DFT results

Task: estimate the r2SCAN+rVV10 result for Y3In3TiS8 (space group R-3m).
Answer: 11 component of the elastic stiffness tensor in Voigt notation 94.4 GPa, 12 component of the elastic stiffness tensor in Voigt notation 21.9 GPa, 13 component of the elastic stiffness tensor in Voigt notation 18.3 GPa, 33 component of the elastic stiffness tensor in Voigt notation 66.6 GPa, 44 component of the elastic stiffness tensor in Voigt notation 24.3 GPa and 14 component of the elastic stiffness tensor in Voigt notation -8.0 GPa